## IrO2 (P42/mnm), V migration by the vacancy mechanism, on Ir's site, paired with a vacancy of Ir, rich limits set by the pure elements or spontaneous vacancies, ignoring other compounds
RPBE on r²SCAN geometries results
remark: the same calculation in r2SCAN missed its lab check; diffusion in real samples may be far faster
activation energy of diffusion with equilibrium vacancies (Ir-rich): 5.69 eV
activation energy of diffusion with equilibrium vacancies (O-rich): 3.86 eV

## CH₃NC(a) → CH₂NC(a) + H(a) on RuAl(110)-Al/Ru
rev-vdW-DF2 results
C-H distance in the transition state (breaking bond): 1.75 Å
magnitude of the transition state's imaginary frequency (rigid slab): 479 cm-1
net Bader charge on the adsorbate in the transition state: -0.91 e
zero-point correction to the forward barrier: -0.19 eV

## In-Zn-O in the amorphous phase (In:Zn at. ratio 5:1), In atom (bonded to 5 O; 3.40 Å from the defect) at an O vacancy (charge 0; the missing O was bonded to 2 In and 1 Zn; nearest metals In at 1.2 Å, In at 2.1 Å, Zn at 2.2 Å, Zn at 3.1 Å and In at 3.4 Å)
LAK on r²SCAN geometries results
remark: such values missed their lab check, which had only other elements; a learned potential made the glass
quadrupole coupling C_Q of ¹¹⁵In: 311 MHz

## antiferroelectric PbZrO₃, Au-on-Pb substitution, on the 4h site with 8 O neighbours at a mean 2.73 Å
DFT-HSE06 results
distance from the Au atom to its nearest neighbour, O (charge +3): 2.00 Å
displacement of the Au atom from the lattice site (charge +3): 1.24 Å
distance from the Au atom to its nearest neighbour, O (charge +1): 1.97 Å
displacement of the Au atom from the lattice site (charge +1): 1.37 Å
distance from the Au atom to its nearest neighbour, O (charge -1): 2.14 Å
displacement of the Au atom from the lattice site (charge -1): 0.57 Å

## GaAs (#216), Ga-site Al at the 30° As-core Shockley partial, Burgers vector 1/6⟨112⟩, line along ⟨110⟩, glide plane (111), core structure: glide set, with its core atoms paired along the line, one defect per 16.0 Å of line
HSE06 on r²SCAN geometries results
remark: not checked against measurements
most stable charge state (at the core, Fermi level at mid-gap): 0.00 e
most stable charge state (in the bulk, Fermi level at mid-gap): 0.00 e

## α-quartz SiO2 (P3221), Ge on Si's site next to interstitial Li, in its lowest form at each charge
DD-r²SCAN results
remark: not checked against measurements
lowest principal value of the elastic dipole (positive if it expands the crystal) (charge +1, Fermi level at the valence band top): -0.2 eV
middle principal value of the elastic dipole (positive if it expands the crystal) (charge +1, Fermi level at the valence band top): 1.2 eV
highest principal value of the elastic dipole (positive if it expands the crystal) (charge +1, Fermi level at the valence band top): 3.2 eV

## bare Cu(111), Si atom (bonded to 2 O and 2 C) of intact adsorbed SiMe2(OMe)2, coverage 1.14 per nm²
r²SCAN ΔSCF on r²SCAN+rVV10 geometries results
remark: its lab check passed, but had no case like this; the hole is probably overscreened in this small cell
core-level Si 2p3/2 binding energy (from the Fermi level, calibrated to one measured line): 102.31 eV

## adsorbate-free amorphous InGaZnO₄, band of the rock of CH3 bonded to Al (the higher in wavenumber of 2 such; one mode per cell) at the reacting site after the step AlMe2* → AlMe* + Me* (earlier: AlMe3 monomer dissociates at its bond to Me), 1.2 nm² cell
rev-vdW-DF2 results
remark: not checked against measurements; one small patch, and a learned potential made the glass; the product may have lower forms
infrared intensity (per cell, field normal to the surface): 0.9 km/mol

## an intermediate of the gas-phase ligand exchange Pt(CH3)2(cod) + AlH(CH3)2 → PtH(CH3)(cod) + Al(CH3)3, singlet, with both the old and the new bonds; cod: 1,5-cyclooctadiene
ωB97X-D3(BJ) results
entropy at 298 K and 1 bar relative to the separated reactants: -191.9 J/(mol K)
Pt-Al distance (additional bond between the two reactants): 2.52 Å
Pt-Al Mayer bond order (additional bond between the two reactants): 0.28
total Hirshfeld charge on the first reactant's atoms: 0.18 e

## bilayer of WSiGeN4 (N-Si-N-W-N-Ge-N from the bottom) on MoSi2N4 in AbBcBbA AcCbCcA stacking, sites lettered from the bottom, anions in capitals, strained to a common lattice
DFT (LDA) results
remark: not checked against measurements
energy relative to AbBcBbA BaAcAaB stacking: 66.96 meV per unit cell
interlayer spacing between the facing atomic planes: 3.620 Å
electrostatic potential step (vacuum above minus below): -542.8 mV

## In-Ga-O in the amorphous phase (In:Ga at. ratio 1:1), O atom (bonded to 3 In and 1 Ga; 3.18 Å from the defect) at an O vacancy holding two H (charge 0; as two H on metals; the missing O was bonded to 2 In and 2 Ga; nearest metals Ga at 2.2 Å, Ga at 2.2 Å, In at 2.3 Å, In at 2.8 Å and In at 3.4 Å)
HSE06 on r²SCAN geometries results
remark: such values missed their lab check; a learned potential made the glass
quadrupole coupling C_Q of ¹⁷O: 3.45 MHz

## ScAl (#221), free-standing (100) slab, 2.87 nm thick,, 17 atomic layers, both faces Al-terminated, 300 K, current along [011]
PBEsol on rescaled r²SCAN geometries results
remark: not checked against measurements
ballistic conductance per width: 14.2 G₀/nm
ballistic conductance per cross-sectional area: 0.388 ×10¹⁵ S/m²
ratio to the bulk's ballistic conductance per area: 1.02
ratio to the bulk's conductivity (at the same constant relaxation time): 0.930

## amorphous Ga-Zn oxide (Ga:Zn = 2:1), O atom (bonded to 2 Ga and 1 Zn; 3.77 Å from the defect) at an O vacancy with one H 2.8 Å away (charge -1; as H on metal; the missing O was bonded to 2 Ga and 1 Zn; the metals nearest to the vacant site are Ga at 1.5 Å, Ga at 1.5 Å, Zn at 2.6 Å, Ga at 3.5 Å and Zn at 3.5 Å)
DFT-r2SCAN results
remark: such values missed their lab check; a learned potential made the glass; metals trap two of the electrons
quadrupole coupling C_Q of ¹⁷O: 5.19 MHz
field-gradient asymmetry η: 0.33

## ordered GeSe₀.₇₅S₀.₂₅ (#2), Na-on-Ge substitution, an ordered alloy, on the 2i site with 1 S + 2 Se neighbours at a mean 2.53 Å
DFT-HSE06 results
distance from the Na atom to its nearest neighbour, S (charge -1): 2.80 Å
displacement of the Na atom from the lattice site (charge -1): 0.33 Å

## amorphous oxide with a metal composition of In:Ga:Zn = 2:3:1, Zn atom (bonded to 5 O at 2.03 to 2.12 Å), defect-free, quenched sample 3
DFT-r2SCAN results
remark: such values missed their lab check; a learned potential made the glass
quadrupole coupling C_Q of ⁶⁷Zn: 18.7 MHz
field-gradient asymmetry η: 0.39

## 4H-SiC (#186), Ca-on-Si substitution, 4H polytype, charge 0, spin 1, on the quasi-cubic site of Si, about Cs symmetry, nucleus: C with 4 Si at 1.87 to 1.90 Å, 2.76 Å from the atom with the most spin, mean of 2 alike
r²SCAN on HSE06 geometries results
net spin on the atom (in its Voronoi cell): 0.060 electrons

## Ruddlesden-Popper phase Sr₃Zr₂O₇, (001) film at 0% biaxial strain, space group Cmc21, the ideal Ruddlesden-Popper cell's axes a ≤ b
DFT (LDA) results
remark: the same calculation in r2SCAN+rVV10 missed its lab check; r2SCAN+rVV10 missed a lab check of how strain shifts anatase's soft mode
soft-mode frequency along a: 95 cm-1
soft-mode frequency along b: 95 cm-1
soft-mode share of the ionic permittivity along a: 0.12
soft-mode share of the ionic permittivity along b: 0.12

## bare, unpassivated (101) surface of the anatase polymorph of TiO₂, Si atom (bonded to H and 3 C) of intact adsorbed SiHMe3, coverage 0.86 per nm²
PBEsol ΔSCF on r²SCAN+rVV10 geometries results
remark: not checked against measurements
core-level Si 2p3/2 binding-energy shift (relative to Si bonded to H and 3 C in gaseous SiHMe3): -0.21 eV

## amorphous oxide with a metal composition of In:Ga:Zn = 2:1:1, Ga atom (neighbours O at 1.82, 1.83 and 1.93 Å; H at 1.57 Å; nearest metal In at 3.13 Å; 1.57 Å from the defect) at an O vacancy holding one H (charge -1; as H on metal; the missing O was bonded to 1 In and 2 Ga; nearest metals Ga at 1.9 Å, Ga at 2.0 Å, In at 2.3 Å, In at 3.0 Å and Zn at 3.5 Å)
HSE06 ΔSCF on r²SCAN geometries results
remark: not checked against measurements; a learned potential made the glass; it may ionize in a larger cell; metals trap two of the electrons, and in HSE06 such forms are almost never as stable as charge +1; without the cell's charged background, about 0.2 eV higher per unit of positive charge
core-level Ga 2p binding-energy shift (relative to its element's mean in the defect-free film): -0.26 eV

## WN (Pm-3m), interstitial Zr
optB86b-vdW on r²SCAN geometries results
remark: not checked against measurements
solution energy (against bulk Zr): -1.50 eV

## Ge vacancy near the SiO₂/Si₀.₅Ge₀.₅(001) interface (Si₀.₅Ge₀.₅ strained to Si), 9.0 Å into the Si0.5Ge0.5 from interface 2, at a site bonded to 2 Ge + 2 Si
TASK results
remark: one site in one model; one charge is only metastable; the defect moves or rebonds away from this site; the same calculation in HSE06 missed its lab check
transition level above valence band of Si0.5Ge0.5 (-3/-4): 1.29 eV

## CaF₂ (#225), Ar interstitial migration, path: the lowest for long-range travel, charge 0
DFT-HSE06 results
remark: not checked against measurements
migration barrier: 1.01 eV
migration volume (positive if pressure raises the barrier): 3.6 Å³
slope of the migration barrier with tensile biaxial strain in the (001) plane (minimum over orientations): -36 meV/%
slope of the migration barrier with tensile biaxial strain in the (001) plane (maximum over orientations): -24 meV/%
slope of the migration barrier with tensile strain under uniaxial stress along [110] (minimum over orientations): -60 meV/%
slope of the migration barrier with tensile strain under uniaxial stress along [110] (maximum over orientations): 48 meV/%

## In-Zn-O in the amorphous phase (In:Zn at. ratio 1:5), Zn atom (bonded to 4 O; 3.71 Å from the defect) at an O vacancy (charge +2; the missing O was bonded to 4 Zn; nearest metals Zn at 1.7 Å, Zn at 2.4 Å, Zn at 2.7 Å, Zn at 2.9 Å and In at 3.1 Å)
LAK on r²SCAN geometries results
remark: such values missed their lab check; a learned potential made the glass; includes a lasting rearrangement of the glass
quadrupole coupling C_Q of ⁶⁷Zn: 19.7 MHz

## HfSiO4 (I41/amd), Y on Hf's site next to interstitial H, charge -1, spin 1/2, about C1 symmetry, nucleus: Hf with 8 O at 2.09 to 2.33 Å, 4.07 Å from the atom with the most spin
DFT-HSE06 results
remark: this charge is never the stable one; the isotropic part lacks core polarization
isotropic ¹⁷⁷Hf hyperfine coupling a: 19.5 MHz
axial ¹⁷⁷Hf hyperfine coupling b (A∥ = a + 2b): 1.54 MHz

## C replacing Si at the coincidence heterointerface of the tetragonal polymorph of WSi₂, (110) face, and the Ta-terminated (0001) face of WC-prototype TaN, one solute atom per 0.71 nm², matched at 4:9 surface cells, rotated by 0.2°, TaN strained by 3.1% and 2.3%
DFT-r2SCAN results
remark: not checked against measurements; an idealized interface, with no sites tried inside the TaN; the host has moments that may be an artifact; the conductor would break within itself first
free-surface segregation energy from a substitutional site in bulk WSi2 (negative if bound) (solute on the WSi2 fracture surface): -1.79 eV

## beta-Ga₂O₃, Te-on-O substitution, charge +1, spin 1/2, on the O site with 3 Ga at a mean 1.91 Å, about Cs symmetry, nucleus: O with 4 Ga at 1.87 to 2.14 Å, 3.09 Å from the atom with the most spin
DD-PBE0 on HSE06 geometries results
remark: this charge is never the stable one
isotropic ¹⁷O hyperfine coupling a: -14.5 MHz
axial ¹⁷O hyperfine coupling b (A∥ = a + 2b): -3.60 MHz
quadrupole coupling eQVzz/h of ¹⁷O: -1.84 MHz
net spin on the atom (in its Voronoi cell): 0.021 electrons

## gaseous AlBr3(thf), name: tribromo(tetrahydrofuran)aluminium
binary-encounter-Bethe (BEB) theory on G0W0 levels//ωB97X-D3(BJ) results
remark: not checked against measurements
electron-impact ionization rate coefficient (Maxwellian electrons, kT = 2 eV): 8.2e-16 m³/s
electron-impact ionization rate coefficient (Maxwellian electrons, kT = 3 eV): 6.7e-15 m³/s
electron-impact ionization rate coefficient (Maxwellian electrons, kT = 5 eV): 4.2e-14 m³/s
electron-impact ionization rate coefficient (Maxwellian electrons, kT = 10 eV): 2.1e-13 m³/s

## rutile GeO2 (P42/mnm) with Si on 4.17% of the Ge sites (1.5×10²¹ cm⁻³), periodic array of neutral dopants, at the undoped r2SCAN lattice, no spin-orbit coupling
HSE06 on r²SCAN geometries results
remark: not checked against measurements
shift of the valence band edge on doping (aligned at the host's cores): 0.032 eV
spectral weight kept by the valence band edge: 99 %
share of the valence band edge on Si: 0.0 %
shift of the conduction band edge on doping (aligned at the host's cores): 0.029 eV
spectral weight kept by the conduction band edge: 100 %
share of the conduction band edge on Si: 1.1 %

## O vacancy with 2 N in place of 2 O beside it near the interface of amorphous SiO2 on β-Ga2O3(-201), 1.0 Å into the β-Ga2O3 from interface 1
DFT-r2SCAN results
remark: one site in one model; shallow levels aren't counted; probably a metastable form; a more oxidized form may be more stable
stable charge with the Fermi level at the VBM of β-Ga2O3: 4 e

## P42/nmc-phase Hf₀.₅Zr₀.₅O₂ whose cation sites are 6.25% Ag and whose O sites are 4.69% vacant, the vacancies compensating the dopant, stress-free, one quasi-random Hf15Zr15Ag2O61 cell
DFT-PBEsol results
remark: the same calculation in r2SCAN+rVV10 missed its lab check; the tetragonal cell is distorted, and is tetragonal only on average
mean static permittivity (at fixed strain): 29.9
lowest principal static permittivity (at fixed strain): 27.2
middle principal static permittivity (at fixed strain): 29.4
highest principal static permittivity (at fixed strain): 33.1

## adsorbed CF₂ on Ir(100)
r²SCAN+rVV10//rev-vdW-DF2 results
remark: the same calculation in rev-vdW-DF2 missed its lab check
formation energy (against HF(g), CH4(g) and H2(g)): 1.52 eV

## the gas-phase dissociation VH(NHMe)3 → V(NHMe)3 + H
ωB97M-V//ωB97X-D3(BJ) results
remark: not checked against measurements
bond dissociation energy at 0 K: 2.37 eV